Calculated properties

We ran r²SCAN on an isolated Cu solute atom in TiW₂ in Fd-3m and found that its ΔH_sol(Cu) is 1.04 eV, its E_sol(Cu) at the solubility limit is 1.39 eV, its Cu solute misfit volume ΔV is -4.9 Å^3 and its solution enthalpy difference (at saturation minus from the element) is 0.35 eV.
We ran r²SCAN on a dilute Cu solute in Zr5N2 in C2/c and found that its ΔH_sol(Cu) is 1.26 eV, its E_sol(Cu) at the solubility limit is 1.86 eV, its Cu solute misfit volume ΔV is 13.7 Å^3 and its solution enthalpy difference (at saturation minus from the element) is 0.60 eV.
When an isolated Cu solute atom in W₄B₃ in C2/m is calculated with r²SCAN, the ΔH_sol(Cu) is 1.15 eV, the E_sol(Cu) at the solubility limit is 1.15 eV, the Cu solute misfit volume ΔV is -2.0 Å^3 and the solution enthalpy difference (at saturation minus from the element) is 0.00 eV.
When an isolated Cu solute atom in ScZr₂N₃ in P6₃mc is calculated with r²SCAN, the ΔH_sol(Cu) is 1.62 eV, the E_sol(Cu) at the solubility limit is 1.62 eV, the Cu solute misfit volume ΔV is -2.0 Å^3 and the solution enthalpy difference (at saturation minus from the element) is 0.00 eV.
When an isolated Cu solute atom in Sc₃Hf₄N₈ in C2/m is calculated with r²SCAN, the ΔH_sol(Cu) is 1.62 eV, the E_sol(Cu) at the solubility limit is 1.62 eV, the Cu solute misfit volume ΔV is 2.5 Å^3 and the solution enthalpy difference (at saturation minus from the element) is 0.00 eV.
We ran r²SCAN on a dilute Cu solute in Zr2TaWC4 in R-3m and found that its ΔH_sol(Cu) is 1.96 eV, its E_sol(Cu) at the solubility limit is 1.96 eV, its Cu solute misfit volume ΔV is 9.7 Å^3 and its solution enthalpy difference (at saturation minus from the element) is 0.00 eV.
When an isolated Cu solute atom in Nb₅Si₃B in P6₃/mcm is calculated with r²SCAN, the ΔH_sol(Cu) is 0.68 eV, the E_sol(Cu) at the solubility limit is 0.93 eV, the Cu solute misfit volume ΔV is -4.4 Å^3 and the solution enthalpy difference (at saturation minus from the element) is 0.25 eV.
We ran r²SCAN on a dilute Cu solute in W2Be in I4/mcm and found that its ΔH_sol(Cu) is 1.18 eV, its E_sol(Cu) at the solubility limit is 1.18 eV, its Cu solute misfit volume ΔV is 4.0 Å^3 and its solution enthalpy difference (at saturation minus from the element) is 0.00 eV.
When an isolated Cu solute atom in TaW₂ in Cmcm is calculated with r²SCAN, the ΔH_sol(Cu) is 1.77 eV, the E_sol(Cu) at the solubility limit is 1.77 eV, the Cu solute misfit volume ΔV is -4.0 Å^3 and the solution enthalpy difference (at saturation minus from the element) is 0.00 eV.
When an isolated Cu solute atom in Hf₃CoSi₃ in C2/m is calculated with r²SCAN, the ΔH_sol(Cu) is -0.08 eV, the E_sol(Cu) at the solubility limit is 0.20 eV, the Cu solute misfit volume ΔV is 1.5 Å^3 and the solution enthalpy difference (at saturation minus from the element) is 0.28 eV.
When an isolated Cu solute atom in Fe₃Co₄Si in Im-3m is calculated with r²SCAN, the ΔH_sol(Cu) is 0.28 eV, the E_sol(Cu) at the solubility limit is 0.28 eV, the Cu solute misfit volume ΔV is -0.7 Å^3 and the solution enthalpy difference (at saturation minus from the element) is 0.00 eV.
When an isolated Cu solute atom in ScTa₄C₅ in I4/m is calculated with r²SCAN, the ΔH_sol(Cu) is 2.62 eV, the E_sol(Cu) at the solubility limit is 2.62 eV, the Cu solute misfit volume ΔV is 8.7 Å^3 and the solution enthalpy difference (at saturation minus from the element) is 0.00 eV.
We ran r²SCAN on a dilute Cu solute in HfTa2N2 in R-3m and found that its ΔH_sol(Cu) is 1.25 eV, its E_sol(Cu) at the solubility limit is 1.25 eV, its Cu solute misfit volume ΔV is -0.7 Å^3 and its solution enthalpy difference (at saturation minus from the element) is 0.00 eV.
We ran r²SCAN on an isolated Cu solute atom in Hf₄MoC₅ in C2/m and found that its ΔH_sol(Cu) is 1.99 eV, its E_sol(Cu) at the solubility limit is 1.99 eV, its Cu solute misfit volume ΔV is 9.6 Å^3 and its solution enthalpy difference (at saturation minus from the element) is 0.00 eV.
When an isolated Cu solute atom in Hf₂TaWC₄ in Pmmn is calculated with GGA-PBEsol, the ΔH_sol(Cu) is 2.34 eV, the E_sol(Cu) at the solubility limit is 2.34 eV, the Cu solute misfit volume ΔV is 9.3 Å^3 and the solution enthalpy difference (at saturation minus from the element) is 0.00 eV.
We ran r²SCAN on a dilute Cu solute in TiTaNbC3 in Imm2 and found that its ΔH_sol(Cu) is 2.96 eV, its E_sol(Cu) at the solubility limit is 2.96 eV, its Cu solute misfit volume ΔV is 8.5 Å^3 and its solution enthalpy difference (at saturation minus from the element) is 0.00 eV.
When a dilute Cu solute in Ti3W4C7 in P63/mmc is calculated with r²SCAN, the ΔH_sol(Cu) is 3.60 eV, the E_sol(Cu) at the solubility limit is 3.60 eV, the Cu solute misfit volume ΔV is -0.1 Å^3 and the solution enthalpy difference (at saturation minus from the element) is 0.00 eV.
We ran r²SCAN on an isolated Cu solute atom in RhIr₆ in R-3 and found that its ΔH_sol(Cu) is 0.37 eV, its E_sol(Cu) at the solubility limit is 0.37 eV, its Cu solute misfit volume ΔV is -1.4 Å^3 and its solution enthalpy difference (at saturation minus from the element) is 0.00 eV.
When a dilute Cu solute in KNa3 in P63/mmc is calculated with r²SCAN, the ΔH_sol(Cu) is 1.30 eV, the E_sol(Cu) at the solubility limit is 1.30 eV, the Cu solute misfit volume ΔV is -53.3 Å^3 and the solution enthalpy difference (at saturation minus from the element) is 0.00 eV.
When an isolated Cu solute atom in TaW₃C₄ in P-6m2 is calculated with r²SCAN, the ΔH_sol(Cu) is 2.61 eV, the E_sol(Cu) at the solubility limit is 2.61 eV, the Cu solute misfit volume ΔV is -2.6 Å^3 and the solution enthalpy difference (at saturation minus from the element) is 0.00 eV.
When a dilute Cu solute in Ti4TaN4 in I4/m is calculated with r²SCAN, the ΔH_sol(Cu) is 2.13 eV, the E_sol(Cu) at the solubility limit is 2.21 eV, the Cu solute misfit volume ΔV is -1.6 Å^3 and the solution enthalpy difference (at saturation minus from the element) is 0.08 eV.
When an isolated Cu solute atom in TaW₈ in P-3m1 is calculated with r²SCAN, the ΔH_sol(Cu) is 1.80 eV, the E_sol(Cu) at the solubility limit is 1.80 eV, the Cu solute misfit volume ΔV is -2.9 Å^3 and the solution enthalpy difference (at saturation minus from the element) is 0.00 eV.
We ran r²SCAN on an isolated Cu solute atom in HfTi₂TaNbC₄N in Imm2 and found that its ΔH_sol(Cu) is 2.69 eV, its E_sol(Cu) at the solubility limit is 2.69 eV, its Cu solute misfit volume ΔV is 1.5 Å^3 and its solution enthalpy difference (at saturation minus from the element) is 0.00 eV.
We ran r²SCAN on an isolated Cu solute atom in V₂CN in P6₃/mmc and found that its ΔH_sol(Cu) is 2.90 eV, its E_sol(Cu) at the solubility limit is 2.90 eV, its Cu solute misfit volume ΔV is 1.3 Å^3 and its solution enthalpy difference (at saturation minus from the element) is 0.00 eV.